{"compound": "Au3 Co1", "space_group": "R-3m, No. 166", "method": "DFT-PBEsol", "formation energy [eV per atom]": 0.17}
{"compound": "Li3 Lu2 Sc1 Se6", "space_group": "P-31m, No. 162", "method": "MACE-MPA-0 (machine-learned potential)", "formation energy [eV per atom]": -1.64}
{"compound": "Au1 Ba2 Pt1", "space_group": "Amm2, No. 38", "method": "PET-OMat-S (machine-learned potential)", "formation energy [eV per atom]": -0.73}
{"compound": "I3 Nb1 O1", "space_group": "C2/m, No. 12", "method": "DFT-PBEsol", "remark": "doubtful: it includes the strain energy of another functional's geometry", "formation energy [eV per atom]": -1.29}
{"compound": "Ca1 Ga2 S2 Se2", "space_group": "Cccm, No. 66", "method": "DFT-HSE06", "formation energy [eV per atom]": -1.19}
{"compound": "Pt1 Y1 Zr1", "space_group": "P4/nmm, No. 129", "method": "DFT (LDA)", "formation energy [eV per atom]": -0.80}
{"compound": "Al3 Si2 Y3 Zn1", "space_group": "P-62m, No. 189", "method": "DFT-r2SCAN", "formation energy [eV per atom]": -0.65}
{"compound": "Ag1 Au2 Ca1 Zn2", "space_group": "P-3m1, No. 164", "method": "r2SCAN+SOC", "formation energy [eV per atom]": -0.45}
{"compound": "Br1 I1 Lu2 S2", "space_group": "Pmm2, No. 25", "method": "rVV10", "formation energy [eV per atom]": -2.06}
{"compound": "Sn9Si", "space_group": "R3m", "method": "DFT-HSE06", "formation energy [eV per atom]": 0.06}
{"compound": "Pt4 Ru2 Sc5 Zr1", "space_group": "I4/mmm, No. 139", "method": "MACE-MPA-0 (machine-learned potential)", "formation energy [eV per atom]": -1.01}
{"compound": "Br3 Cl1 H3 I2 Y3", "space_group": "Cm, No. 8", "method": "r2SCAN+D3(BJ)", "formation energy [eV per atom]": -1.84}
{"compound": "Ga1 In3 P1 Sb3", "space_group": "R3m, No. 160", "method": "PET-OMat-S (machine-learned potential)", "formation energy [eV per atom]": -0.11}
{"compound": "chalcopyrite CuGaSe2", "method": "DFT-r2SCAN", "formation energy [eV per atom]": -0.58, "experimental value": "formation enthalpy -316.6 kJ/mol"}
{"compound": "ZrWSSe3", "space_group": "P3m1", "method": "TM", "remark": "doubtful: it includes the strain energy of another functional's geometry", "formation energy [eV per atom]": -0.93}
{"compound": "Ag3 Ga1 Mg4", "space_group": "P4/mmm, No. 123", "method": "SevenNet-l3i5 (machine-learned potential)", "formation energy [eV per atom]": -0.22}
{"compound": "CoAg3C6P6", "space_group": "P-31m", "method": "DFT (LDA)", "remark": "doubtful: it relaxed to a cell whose proportions differ from the given one's by over 8%", "formation energy [eV per atom]": 1.26}
{"compound": "Au2 In1 Sb2 Sn1", "space_group": "P-4m2, No. 115", "method": "DFT-PBEsol", "formation energy [eV per atom]": -0.07}
{"compound": "BeHg4Se5", "space_group": "I-4", "method": "PBEsol+SOC", "remark": "doubtful: it includes the strain energy of another functional's geometry", "formation energy [eV per atom]": -0.31}
{"compound": "Ga3 Sb2", "space_group": "P-3m1, No. 164", "method": "rev-vdW-DF2", "remark": "doubtful: it includes the strain energy of another functional's geometry", "formation energy [eV per atom]": 0.04}
{"compound": "Ga5 Ni1 Sc1", "space_group": "P4/mmm, No. 123", "method": "MS1", "formation energy [eV per atom]": -0.50}
{"compound": "As1 N1 Sr6", "space_group": "C2/m, No. 12", "method": "r2SCAN+D3(BJ)", "formation energy [eV per atom]": -0.60}
{"compound": "Ba1 Cu1", "space_group": "P6_3/mmc, No. 194", "method": "DFT (LDA)", "formation energy [eV per atom]": -0.04}
{"compound": "Fe2 Pd1 Pt1", "space_group": "P4/mmm, No. 123", "method": "SevenNet-l3i5 (machine-learned potential)", "formation energy [eV per atom]": -0.19}